First-principles data

| compound | space group | system | method | result |
|---|---|---|---|---|
| PtBrCl2 | C2/c | - | PET-OMat-S+D3(BJ) (machine-learned potential) | cell volume per atom 24.2 A^3/atom |
| ordered InSe0.5S0.5 | - | neutral Se vacancy (V_{Se}) in a sheet, 32-atom cell, from the pure elements | r2SCAN+D3(BJ)-ATM | formation energy 2.48 eV |